Simulation summary

Task: estimate the r2SCAN result for tetragonal PrRuGe in P4/nmm, no. 129.
Answer: formation enthalpy -0.7 eV atom⁻¹